First-principles data

crystal, space group, theory, remark, B0 [GPa]
Zn₄SSeTe₂, P3m1, PET-OMAD-S (machine-learned potential), -, 56
In₃PAs₂, P3m1, PET-OMAD-S (machine-learned potential), -, 56
VZn₂Ge, P4/mmm, SevenNet-0 (machine-learned potential), doubtful: it relaxed to a cell whose proportions differ from the given one's by over 8%, 137
Ba2RuTaO6, Fm-3m, SevenNet-0 (machine-learned potential), -, 149
ordered Mg₀.₅Zn₀.₅Se, R3m, DFT-PBEsol, -, 55
ScInN2, C2/m, PET-MAD-S 1.6 (machine-learned potential), -, 193
Ga₂AlPAs₂, C2, GFN1-xTB (tight binding), -, 61
SnZnSe₂, I4/mcm, PET-OMAD-S (machine-learned potential), doubtful, 64